Compound, Space group, Functional, Elastic constant C13 [GPa], Elastic constant C33 [GPa], Elastic constant C44 [GPa], Poisson's ratio (Hill average), Longitudinal speed of sound in a polycrystal [km/s], Transverse speed of sound in a polycrystal [km/s]
rhombohedral ordered Cs₀.₅K₀.₅Br, R3̄m, BLYP+D3, 11.25, 22.29, 10.51, 0.282, 2.787, 1.536
KAsTe2, R3m, DFT-PBEsol, 20.07, 55.89, 17.81, 0.266, 3.398, 1.919
NbCu3, P4/mmm, BEEF-vdW, 108.9, 171.7, 84.84, 0.336, 4.845, 2.407
trigonal Ba₃SSe₂, P3̄m1, DFT (r2SCAN), 29.27, 63.61, 31.24, 0.256, 3.928, 2.251
trigonal Cd₂Zn₂SSe₃, P3m1, DFT (LDA), 45.23, 121.4, 17.51, 0.351, 4.137, 1.982
tetragonal AuAg₂Zn, P4/mmm, hybrid DFT (HSE06), 88.07, 131.6, 41.43, 0.364, 3.529, 1.631
tetragonal TiSi₃C₄, P4̄m2, DFT-PBEsol, 138.3, 342.9, 74.87, 0.299, 9.854, 5.272
tetragonal MgLaGe₂, P4/mmm, hybrid DFT (HSE06), 41.96, 132.8, 39.75, 0.251, 4.490, 2.588